DFT results

BaAu2As2 (C2/m, #12)
functional: r2SCAN meta-GGA
reflection dip wavelength λ_dip: 720 nm
dip reflectance: 34 %

Ta7Nb9 (Pm-3m, #221)
functional: r2SCAN meta-GGA
reflection dip wavelength λ_dip: 580 nm
dip reflectance: 44 %

LaZnSn (P-6m2, #187)
functional: r2SCAN meta-GGA
reflection dip wavelength λ_dip: 620 nm
dip reflectance: 40 %

Ti6TaIr5 (Immm)
functional: r2SCAN meta-GGA
reflection dip wavelength λ_dip: 410 nm
dip reflectance: 50 %